Crystal & Symmetry & Functional & Remark & me* [m_e] \\
\hline
BiGa2AlN4 & No. 39 & revTPSS & doubtful: the gap is so narrow that the bands may be inverted & 0.48 \\
CsIBr & Cm & r²SCAN & doubtful & 1.23 \\